tetragonal PtCu₂Au₂ (#139) by r2SCAN → magnetic moment 0.00 μ_B/atom